Simulation summary

Compound	Symmetry	System	Theory	Remark	Formation energy [eV]
SSbSc<sub>2</sub>	R3m, #160	neutral missing S atom (VS), 28-atom cell, chemical potentials of the pure elements	DFT (PBEsol)	-	4.68
Al<sub>3</sub>As<sub>2</sub>InSb<sub>2</sub>	Cmm2, #35	neutral Sb antisite on the In site (SbIn), 32-atom cell, chemical potentials of the pure elements	DFT-LDA	doubtful: it includes the strain energy of another functional's geometry	1.43